Calculated properties

orthorhombic LaPt2Ge (space group Cmcm) by PET-OMat-S (machine-learned potential) => formation energy from the elements -1.01 eV/atom
Ta11Ru (space group Immm), (001) surface, 20.6 Å film by DFT (PBEsol) => surface energy γ 2.76 J/m2
monoclinic Sn5Ge7 (space group P2), P_Ge (site 4 of 4), 1 in 14 by DFT (PBEsol) => energy of substitution 0.29 eV
hexagonal CeCuAl (space group P-62m) by DFT (PBEsol) => net magnetization 0.17 Bohr magnetons per atom
tetragonal IrCoPt (space group I4mm) by DFT (PBEsol) => DOS within ~0.4 eV of EF 1.244 states/eV per atom, maximum spin magnetic moment on a single atom 1.578 μ_B
Heusler NbRu2Al, Bi_Nb, 1 in 8 by hybrid DFT (HSE06) => DOS within ~0.4 eV of EF 0.023 states/eV per atom
LaRuIn (space group P-62m), (10-10) surface, 6.4 Å film by r²SCAN+SOC (remark: doubtful: it includes the strain energy of another functional's geometry) => surface energy γ 0.97 J/m2
orthorhombic CuSbS (space group Pnma) by SevenNet-0 (machine-learned potential) => shear modulus (VRH average) 10.58 GPa, Young's modulus (Voigt–Reuss–Hill average) 29.70 GPa, Poisson's ratio (Voigt–Reuss–Hill average) 0.403, longitudinal wave speed cL in a polycrystal 3.515 km s⁻¹, transverse acoustic velocity vT in polycrystalline form 1.417 km s⁻¹, elastic-constant Debye temperature TD 168.4 K